r²SCAN run on Mg₃Ag in P6₃cm, No. 185 finished: field gradient Vzz (Ag) = -2.30 ×10²¹ V/m², field gradient's asymmetry (Ag) = 0.41
r²SCAN+rVV10 run on RbAtF in I4/mmm finished: field gradient Vzz (F) = 3.25 ×10²¹ V/m², field gradient's asymmetry (F) = 0.00
r²SCAN run on La4Ru2Rh in Fdd2 finished: field gradient Vzz (Ru) = -8.41 ×10²¹ V/m², field gradient's asymmetry (Ru) = 0.45, quadrupole coupling size (Ru) = 93.6 MHz, highest NQR line (Ru) = 27.1 MHz, field gradient Vzz (Rh) = -4.34 ×10²¹ V/m², field gradient's asymmetry (Rh) = 0.93
r²SCAN run on Sc4TiTa3N8 in R-3m finished: field gradient Vzz (Ti) = -1.08 ×10²¹ V/m², field gradient's asymmetry (Ti) = 0.00, quadrupole coupling size (Ti) = 6.47 MHz, highest NQR line (Ti) = 1.39 MHz, field gradient Vzz (Ta) = -3.69 ×10²¹ V/m², field gradient's asymmetry (Ta) = 0.90
r²SCAN+rVV10 run on zinc tin arsenide in P-4m2, No. 115 finished: field gradient Vzz (As) = -17.1 ×10²¹ V/m², field gradient's asymmetry (As) = 0.57, quadrupole coupling size (As) = 128 MHz, highest NQR line (As) = 67.6 MHz
r²SCAN run on Ca₂YCu₉ in P6₃/mmc, No. 194 finished: field gradient Vzz (Ca) = -0.75 ×10²¹ V/m², field gradient's asymmetry (Ca) = 0.00, quadrupole coupling size (Ca) = 0.739 MHz, highest NQR line (Ca) = 0.158 MHz, field gradient Vzz (Y) = 6.70 ×10²¹ V/m², field gradient's asymmetry (Y) = 0.00
r²SCAN run on Ca₃AgGa₃Si₂ in P-62m, No. 189 finished: field gradient Vzz (Ca) = -0.82 ×10²¹ V/m², field gradient's asymmetry (Ca) = 0.93, quadrupole coupling size (Ca) = 0.813 MHz, highest NQR line (Ca) = 0.158 MHz, field gradient Vzz (Ag) = -1.98 ×10²¹ V/m², field gradient's asymmetry (Ag) = 0.00
r²SCAN+rVV10 run on C₁₆H₁₉NO₃ in P-1, No. 2 finished: field gradient Vzz (N) = -13.1 ×10²¹ V/m², field gradient's asymmetry (N) = 0.63, quadrupole coupling size (N) = 6.49 MHz, highest NQR line (N) = 5.90 MHz
r²SCAN run on ordered Hf₁.₅Zr₀.₅Au in P4mm, No. 99 finished: field gradient Vzz (Zr) = -0.41 ×10²¹ V/m², field gradient's asymmetry (Zr) = 0.00, quadrupole coupling size (Zr) = 1.73 MHz, highest NQR line (Zr) = 0.520 MHz
r²SCAN+rVV10 run on PdCr(NH3)4O4 in I41/amd finished: field gradient Vzz (Cr) = 0.38 ×10²¹ V/m², field gradient's asymmetry (Cr) = 0.00, quadrupole coupling size (Cr) = 1.37 MHz, highest NQR line (Cr) = 0.685 MHz, field gradient Vzz (O) = 3.12 ×10²¹ V/m², field gradient's asymmetry (O) = 0.08
r²SCAN+rVV10 run on CsAg₂Br₂Cl in Cmcm, No. 63 finished: field gradient Vzz (Cs) = 6.69 ×10²¹ V/m², field gradient's asymmetry (Cs) = 0.30, quadrupole coupling size (Cs) = 0.555 MHz, highest NQR line (Cs) = 0.118 MHz, field gradient Vzz (Ag) = 5.51 ×10²¹ V/m², field gradient's asymmetry (Ag) = 0.88
r²SCAN run on LiSb₃O₄Br₂ in Amm2, No. 38 finished: field gradient Vzz (Li) = 0.23 ×10²¹ V/m², field gradient's asymmetry (Li) = 0.00, quadrupole coupling size (Li) = 0.219 MHz, highest NQR line (Li) = 0.109 MHz, field gradient Vzz (O) = -6.76 ×10²¹ V/m², field gradient's asymmetry (O) = 0.26